* monoclinic NiC4O4·6H2O [P21/c, monoclinic]: r2SCAN+U+rVV10 local magnetic moment on Ni 1.73 μB
* monoclinic Rb2MnMoN4 [C2, monoclinic]: DFT (r2SCAN) local magnetic moment on Mo 0.13 μB
* trigonal Np2AmO6 [P-3m1, trigonal]: r2SCAN+U local magnetic moment on Np 2.61 μB, local magnetic moment on Am 4.98 μB
* triclinic MnC4H4O4·4H2O [P-1, triclinic]: r2SCAN+U+rVV10 local magnetic moment on Mn 4.26 μB
* Rh2Pd3Pt3 [Immm]: DFT (r2SCAN) local magnetic moment on Rh 1.17 μB
* orthorhombic NaBeCrTe3 [Cmcm, orthorhombic]: r2SCAN+rVV10 local magnetic moment on Cr 3.24 μB
* cubic AgCu3Co4O12 [Im-3, cubic]: r2SCAN+U local magnetic moment on Ag 0.31 μB, local magnetic moment on Co 0.05 μB, local magnetic moment on O 0.12 μB
* monoclinic La5NiFe4O15 [C2/m, monoclinic]: r2SCAN+U local magnetic moment on Ni 1.43 μB
* tetragonal MnNi12In3 [P4/mmm, tetragonal]: DFT (r2SCAN) local magnetic moment on Mn 3.56 μB
* rhombohedral Zn3MnCr8Se16 [R3m, rhombohedral]: DFT (r2SCAN) local magnetic moment on Mn 4.20 μB
* Ag3ClF4 [Cc]: DFT (r2SCAN) local magnetic moment on Cl -0.09 μB
* rhombohedral CeYP2 [R-3m, rhombohedral]: DFT (r2SCAN) local magnetic moment on Ce 0.83 μB
* monoclinic MnNi6Rh2 [C2/m, monoclinic]: DFT (r2SCAN) local magnetic moment on Mn 3.56 μB, local magnetic moment on Rh 0.63 μB
* cubic Fe4RhPt [F-43m, cubic]: DFT (r2SCAN) local magnetic moment on Fe 2.90 μB, local magnetic moment on Rh 0.76 μB, local magnetic moment on Pt 0.38 μB
* triclinic MnInF6 [P-1, triclinic]: r2SCAN+U local magnetic moment on Mn 3.32 μB
* monoclinic KNp(AsO4)2 [C2/m, monoclinic]: DFT (r2SCAN) local magnetic moment on Np 1.80 μB
* tetragonal GdFe2B2 [I4/mmm, tetragonal]: DFT (r2SCAN) local magnetic moment on Gd 7.12 μB, local magnetic moment on Fe -1.71 μB, local magnetic moment on B 0.12 μB
* rhombohedral CsCo2PdCl8 [R-3, rhombohedral]: r2SCAN+U+rVV10 local magnetic moment on Co 2.53 μB, local magnetic moment on Pd -0.52 μB
* trigonal CsMnSbCl6 [P312, trigonal]: r2SCAN+U+rVV10 local magnetic moment on Mn 4.50 μB
* tetragonal CuMg30ZnO32 [P4/mmm, tetragonal]: DFT (r2SCAN) local magnetic moment on Cu 0.68 μB
* tetragonal Co5Pt4 [I4/mmm, tetragonal]: DFT (r2SCAN) local magnetic moment on Pt 0.36 μB
* tetragonal LaCo9Si4 [I4/mcm, tetragonal]: DFT (r2SCAN) local magnetic moment on La -0.08 μB, local magnetic moment on Si -0.05 μB
* trigonal BaMgVF6 [P-31c, trigonal]: r2SCAN+U local magnetic moment on V 2.28 μB
* tetragonal SrMg30MnO32 [P4/mmm, tetragonal]: r2SCAN+U local magnetic moment on Mn 4.20 μB